Calculated properties

According to r2SCAN+rVV10, t-phase (P42/nmc) HfO2 with Al and Ce dopants on 6.25% and 3.12% of the cation sites and compensating vacancies on 1.56% of the O sublattice (cell and ions relaxed to zero stress, single Hf29Al2CeO63 SQS cell) (remark: not checked against measurements; the tetragonal cell is distorted, and is tetragonal only on average) has a min(apc, bpc, cpc) of 5.052 Å, a second-longest pseudocubic lattice parameter of 5.073 Å and a largest of the three pseudocubic cell lengths of 5.186 Å.

At the transition-state theory on r2SCAN+rVV10 level, the reaction BuPO3H2 → PC4H10O3* + H* (BuPO3H2 = butylphosphonic acid) on AlN(0001) with three NH2 and one NH3 per four surface Al atoms (1.00 nm² supercell, gas pressure 10 Pa) (remark: this method missed its lab check on sticking probabilities; no saddle was found; the polar slab has an unscreened field; the product can fall back, so it assumes a further step that takes 1 s) shows a lg(r_net / s⁻¹) per site, competing pathways excluded, T = 150 °C of 1.9, a lg(r_net / s⁻¹) per site, competing pathways excluded, T = 250 °C of -1.5, a lg(r_net / s⁻¹) per site, competing pathways excluded, T = 350 °C of -3.8 and a lg(r_net / s⁻¹) per site, competing pathways excluded, T = 450 °C of -5.4.

According to harmonic transition-state theory on optB88-vdW//rev-vdW-DF2, the reaction Rh(CH2CHCH2)2* → Rh(CH2CHCH2)(CH2CHCH)* + H* on Rh(111) (remark: the same calculation in rev-vdW-DF2 missed its lab check on barriers) has a log₁₀ of the forward rate constant kf (s⁻¹) at 200 °C of 8.8, a log₁₀ of the forward rate constant kf (s⁻¹) at 300 °C of 9.4, a log₁₀ of the forward rate constant kf (s⁻¹) at 400 °C of 9.9 and a log10 of the reverse reaction rate per site in s⁻¹ at unit coverages and 300 °C of 5.4.

At the LAK on r2SCAN geometries level, a Zn atom (with a share of the trapped electrons; neighbours O at 1.89, 1.92 and 2.05 Å; nearest metal Zn at 2.77 Å; 2.34 Å from the defect) at interstitial H (charge -1; as a hydroxyl; nearest metals Zn at 2.3 Å, Zn at 2.3 Å, In at 2.5 Å, Zn at 2.6 Å and Zn at 2.6 Å) in amorphous oxide of In and Zn in the atomic ratio 1:5 (remark: such values missed their lab check; a learned potential made the glass; it may ionize in a larger cell; metals trap two of the electrons, and in HSE06 such forms are almost never as stable as charge +1; includes a lasting rearrangement of the glass) shows a ⁶⁷Zn quadrupole coupling constant (C_Q) of -27.0 MHz and an electric-field-gradient (EFG) asymmetry η of 0.55.

According to transition-state theory on ωB97M-V//r2SCAN+rVV10, the reaction SiH4(g) + Cl* → SiH3* + HCl(g) (exchange with a surface group; the two bonds swap partners) at a surface Si atom on chlorine-passivated silicon (110) surface (1.25 nm² surface cell) (remark: not checked against measurements; includes the strain of a crowded layer) has a log10(rate/s⁻¹) per free site from the gas at 1 Torr, 400 °C of -24.6, a log10(rate/s⁻¹) per free site from the gas at 1 Torr, 600 °C of -18.3, a log10(rate/s⁻¹) per free site from the gas at 1 Torr, 800 °C of -14.3 and a log10(rate/s⁻¹) per free site from the gas at 1 Torr, 1000 °C of -11.6.

According to transition-state theory on optB88-vdW//r2SCAN+rVV10, the reaction [C2H3O2]* + HfCpCl3 → Cl* + [C2H3O2]Hf(C5H5)Cl2 (HfCpCl3 = trichloro(cyclopentadienyl)hafnium) at a full inhibitor layer of acetic acid (bound by AcOH + OH* → C2H3O2* + H2O; 3.4 per nm²) on a-SiO2 with an OH site density of 4.1 sites/nm² (1.45 nm² supercell, gas pressure 10 Pa) (remark: not checked against measurements; an unconfirmed saddle; one patch of a glass that a learned potential made; the slab has a lower form; with estimated vibrations) has an Arrhenius Ea of the reaction from the adsorbed state at 250 °C of 1.09 eV, a log k (base 10, k in s⁻¹) for the surface reaction from the adsorbed state at 250 °C of 2.6, a log10 of the rate constant of the reverse reaction in s⁻¹ at 250 °C of 3.8 and a log10 of the reactive uptake coefficient at 250 °C of -7.3.

At the transition-state theory on rev-vdW-DF2//r2SCAN+rVV10 level, the reaction [C11H19O2]* + HfCp(NMe2)3 → NMe2* + [C11H19O2]Hf(C5H5)(NMe2)2 (HfCp(NMe2)3 = (cyclopentadienyl)tris(dimethylamido)hafnium) at a full inhibitor layer of 2,2,6,6-tetramethyl-3,5-heptanedione (enol) (bound by Hthd + NH2* → C11H19O2* + NH3; 1.7 per nm²), less one molecule per cell, on a-Si3N4 surface bearing 4.3 NH2 groups and 4.3 NH groups per nm² (1.16 nm² supercell, gas pressure 10 Pa) (remark: not checked against measurements; from a constrained structure, not a true saddle; its edge-sharing tetrahedra may be unusually reactive; one patch of a glass that a learned potential made; the reference layer relaxed to a lower form; the slab has a lower form; with estimated vibrations) shows a log k (base 10, k in s⁻¹) for the surface reaction from the adsorbed state at 250 °C of -40.6.

At the ωB97M-V//ωB97X-D3(BJ) level, the gas-phase dissociation AlMe(OSiMe3)⁻ → Al(OSiMe3) + CH3⁻ (remark: not checked against measurements) shows a ΔE_diss(0 K) of 2.41 eV.

According to PBE0-D3(BJ)//ωB97X-D3(BJ), the metathesis reaction Ir(CH2CHCH2)(CO)3 + SiH2Cl2 → IrCl(CO)3 + SiH2ClCH2CHCH2 in the gas phase (remark: not checked against measurements; part of the path wasn't followed, so the barrier may be higher) has an activation enthalpy at 298 K relative to the separated reactants on the singlet surface of 105.0 kJ/mol.

According to transition-state theory on r2SCAN+rVV10, bis(2,4-dimethylpentadienyl)ruthenium adsorbed on bare Ru(0001) (1.01 nm² cell, gas at 10 Pa) (remark: crowded by its periodic images; the adsorbed molecule has a nearly broken bond) has a lg θeq for molecular adsorption at 250 °C, with no reactions considered of 0.0.

At the RPBE level, Al2O3 (R-3c, #167) (corundum structure, (01-12)[0-111] shear, all other stress components relaxed) (remark: the same calculation in r2SCAN missed its lab check) shows a theoretical shear strength at the first true-stress peak of 23.1 GPa.

According to RPBE//rev-vdW-DF2, Cu(CH3CH(CH3)NC(CH3)NC(CH3)CH3) adsorbed on Cu(111) (remark: the same calculation in rev-vdW-DF2 missed its lab check) has a formation energy relative to Cu(s), CH4(g), NH3(g) and H2(g) of 9.25 eV.

At the r2SCAN ΔSCF on r2SCAN+rVV10 geometries level, an O atom (in C3H7O2; bonded to C, and to Si of the surface) of reacted EtCOOH (turned into C3H7O2 (with H from the slab, on Si)) on Si0.5Ge0.5(100)-(2×1), with one H on each dimer atom (coverage 0.82 per nm²) (remark: one random arrangement of the alloy; other products may be lower) shows an O 1s binding energy (referenced to the vacuum level of the adsorbate-free surface, calibrated to one measured line) of 536.41 eV.

According to DFT (PBEsol), La-doped wurtzite Al0.67Sc0.33N with La on 16.7% of cation sites ((0001) film, εxx = εyy = +2%, single SQS cell (Al24Sc16La8N48), single ferroelectric domain) (remark: not checked against measurements) has a stiffness tensor element c11 of 194 GPa, a stiffness tensor element c12 of 117 GPa, a stiffness tensor element c13 of 110 GPa, a stiffness tensor element c33 of 159 GPa and a stiffness tensor element c44 of 78 GPa.

At the ωB97X-D3(BJ) level, gaseous NiCp (name: (cyclopentadienyl)nickel) shows a Hirshfeld charge on Ni of 0.27 e, a Hirshfeld fragment charge of Cp of -0.27 e, a Hirshfeld spin density on Ni of 0.91 and a Hirshfeld spin population of the cyclopentadienyl (Cp) group of 0.09.

At the ωB97M-V//ωB97X-D3(BJ) level, the breakup of the free diatomic anion SnO⁻ into Sn⁻ and a neutral oxygen atom (remark: not checked against measurements) shows a ΔE_diss(0 K) of 4.78 eV.

At the LAK on r2SCAN geometries level, an O atom (bonded to 1 In, 2 Ga and 1 Zn; to 1 In and 2 Ga without the defect; 3.09 Å from the defect) at interstitial H (charge -1; as a hydroxyl; nearest metals Ga at 2.4 Å, In at 2.8 Å, In at 2.8 Å, Ga at 2.9 Å and Zn at 2.9 Å) in amorphous InGaZnO4 of low density (5.53 g/cm³) (remark: such values missed their lab check; a learned potential made the glass; it may ionize in a larger cell; metals trap two of the electrons, and in HSE06 such forms are almost never as stable as charge +1; includes a lasting rearrangement of the glass) shows a ¹⁷O QCC (C_Q) of -3.15 MHz.

According to PBE0-D3(BJ)/SMD//B3LYP-D4, the aqueous cleavage of the Zn-O bond of Zn(OH)(H2O)2-OIn(OH)2(H2O) (a cluster model of an oxide of In, Ga, Zn or Sn, such as IGZO or ITO) by F⁻ (3 additional explicit H₂O, etchant at 1 mol L⁻¹, path starting with binding of the new group at the metal center) (remark: this method missed its lab check; the metal has fewer neighbors than in many solids, so may react far more easily than its film; the metal may hold too few waters; ωB97M-V's barriers on metals are below measured ones; forms with a further bridge, which can be much lower, were left out) has an activation free energy at 25 °C (largest rise from the reactants or any earlier minimum) of 34.3 kJ/mol and a log10 of the pseudo-first-order Eyring rate constant per bond in s⁻¹ at 25 °C and 1 mol/L etchant of 6.8.

At the r2SCAN+rVV10 level, a Pca2_1 HfO2 (111) slab in vacuum (8 cation layers) (bare slab, in-plane cell relaxed, areas taken before relaxation, polar axis [001]) (remark: not checked against measurements) shows a mean d(M–O_2c) at the P⁻ surface of 1.98 Å, an average net Bader charge of O with 2 cation neighbors at the P− surface of -1.25 e, a mean d(M–O_3c) at the P⁻ surface of 2.12 Å, an average net Bader charge of O with 3 cation neighbors at the P− surface of -1.33 e, a mean d(M–O_4c) at the P⁻ surface of 2.18 Å and an average net Bader charge of O with 4 cation neighbors at the P− surface of -1.33 e.

According to HSE06 hybrid DFT, a Zn vacancy near the amorphous HfO2/amorphous InGaZn4O7 interface (at a depth of 2.2 Å in amorphous InGaZn4O7 from interface 1) (remark: one site in one model; shallow levels aren't counted; the defect moves or rebonds away from this site; includes a wider rearrangement of the stack) has a stable charge state at the VBM of amorphous InGaZn4O7 of 2 e and a charge state of lowest formation energy at the conduction band minimum of amorphous InGaZn4O7 of -2 e.

According to r2SCAN on r2SCAN+rVV10 geometries, the reaction Mg-O + H2O → Mg-OH + H-O of one molecule with one Mg-O bond in a-MgAl2O4 (lowest-lying among such bonds considered) (remark: the same calculation in r2SCAN+rVV10 missed its lab check on reaction energies; a learned potential made the glass; the search is unsure in glasses with a metal; includes a lasting rearrangement of the glass) has a ΔE_rxn (vs. free molecule + empty glass, negative = favourable) of -0.73 eV.

According to r2SCAN meta-GGA, Be-substituted GaAs (F-43m, 3.12% Be occupancy on the Ga site, 6.9×10²⁰ cm⁻³) (host at its undoped r2SCAN lattice constants, with an ordered array of neutral impurities) has a mean linear strain ε_lin if the fixed-cell constraint were released of -0.293 % and a doping-induced linear strain coefficient β (ε = βN) of -4.27 Å³.

At the DFT (PBEsol) level, a kink in the [1-11]-oriented step on the (110) surface of Mo (Im-3m, #229) (non-reconstructed (11 7 -2) vicinal slab, 7.2 Å kink separation, 8.6 Å terrace width, mean for 10-coordinate molybdenum atoms counting bonds up to 3.25 Å) shows an outward relaxation perpendicular to the vicinal surface relative to the bulk-terminated position of -0.08 Å, a mean bond strain with respect to the bulk crystal of -1.4 % and an εd − EF (occupied states only) of -2.39 eV.

According to scalar-relativistic r2SCAN, an isolated pair of neutral Mg and Pt atoms (lowest electronic state found, the interaction energy over the bare nuclei's repulsion) (remark: not checked against measurements; lacks spin-orbit coupling, which matters here) has a screening function at r = 0.9 Å of 0.0115, a screening function at r = 1 Å of 0.00810, a screening function at r = 1.1 Å of 0.00566, a screening function at r = 1.2 Å of 0.00388, a screening function at r = 1.3 Å of 0.00263 and a screening function at r = 1.4 Å of 0.00174.

According to ωB97M-V//ωB97X-D3(BJ), the gas-phase dissociative ionization e⁻ + Sn(nBu)Cl2 → SnCl2⁺ + nBu + 2 e⁻ (remark: not checked against measurements) has a 0 K thermochemical threshold energy of 10.85 eV.

According to DFT (PBEsol), As substituting for Si at the (111) twin boundary in MnP-type NiSi (one solute atom per 1.14 nm²) (remark: not checked against measurements; the cut leaves faces that lie above the crystal's plain ones) has a change in Griffith work of interfacial separation per solute atom (Rice-Wang, negative if embrittling), solute kept at the site where cleavage finds it of -0.65 eV.

At the r2SCAN+rVV10 level, layered hexagonal (held flat) AlN with La on 16.7% of the cation sites (clamped to the wurtzite phase's (0001) plane at +2% biaxial strain, one quasi-random Al40La8N48 cell) shows a cell volume per cation of 23.08 Å³, a lattice parameter ratio c/a of 1.469 and an average in-plane normal stress, (σ1 + σ2)/2, tension positive of -11.0 GPa.

At the ωB97M-V/SMD//B3LYP-D4 level, the aqueous cleavage of the B-O bond of B(OH)2-OSi(OH)3 (a cluster model of borosilicate glass) by acetic acid (3 further explicit waters, etchant at 1 mol/L, associative path) (remark: this method missed its lab check) shows an activation free energy at 25 °C (largest rise from the reactants or any earlier minimum) of 61.1 kJ/mol, a log10 of the pseudo-first-order Eyring rate constant per bond in s⁻¹ at 25 °C and 1 mol/L etchant of 2.1 and a log10 of the bimolecular Eyring rate constant per bond (L mol⁻¹ s⁻¹, 25 °C, dilute limit) of 2.1.

At the ωB97M-V//ωB97X-D3(BJ) level, gaseous GaH3(PMe3) (name: trihydrido(trimethylphosphine)gallium) (remark: not checked against measurements; the ion is at best metastable; a dipole-bound anion wouldn't show in this basis) shows an adiabatic electron affinity (anion is a weakly bound complex of fragments) of -0.42 eV.

According to harmonic transition-state theory on rev-vdW-DF2, CH3N(CH2)CCH2* → CH2CN(CH2)CH2* + H* on the Si-terminated NiSi2(111) surface (remark: this method missed its lab check on barriers; the barrier may be too low, as DFT didn't follow the whole path) has a log₁₀ of the forward rate constant kf (s⁻¹) at 200 °C of 4.1, a log₁₀ of the forward rate constant kf (s⁻¹) at 300 °C of 5.6, a log₁₀ of the forward rate constant kf (s⁻¹) at 400 °C of 6.6 and a log10 of the reverse reaction rate per site in s⁻¹ at unit coverages and 300 °C of 6.1.

At the HSE06 on r2SCAN geometries level, a Zn atom (bonded to 4 O at 1.89 to 2.06 Å) in amorphous In-Ga-Zn oxide (In:Ga:Zn = 4:1:1) (defect-free, quenched sample 1) (remark: such values missed their lab check; a learned potential made the glass; the sign means little, as η is near 1) shows a ⁶⁷Zn quadrupole coupling constant (C_Q) of -21.3 MHz.

According to rev-vdW-DF2, the reaction CH2N* → CH2* + N* on Si-terminated ZrSi2(021) (axes c < a < b) has a length of the breaking C-N bond in the transition state of 1.99 Å, an absolute value of the transition-state imaginary frequency, frozen slab of 447 1/cm, a transition-state net Bader charge of the adsorbate of -2.12 e and a ΔZPE‡ (forward) of -0.08 eV.